We ran r²SCAN on Co2PtW (space group Cmcm) and found that its reflectance at 589 nm is 63.42 %, its refractive index at 589 nm is 5.314, its extinction coefficient at 589 nm is 4.271, its refractive index at 193 nm is 1.288 and its extinction coefficient at 193 nm is 2.393.
When Cs2Cu6S2SeTe (space group Cm) is calculated with GGA-PBEsol, the energy of formation is -0.4 eV/atom.
When a Cl-on-O substitution (Cl_O) (site 1 of 9) in La4LuO9Sc (space group Cm) (sublattice concentration 1/18) is calculated with TASK, the net spin moment of the cell is 1 μB and the largest spin moment on one atom is 0.197 μB.
When a neutral Y vacancy (next to 4 Zn) in Y4AgZn (space group P4/mmm) (24-atom cell) is calculated with r²SCAN, the mean outward shift of the defect site's first shell of neighbours is -0.014 Å and the largest shift of a host atom is 0.242 Å.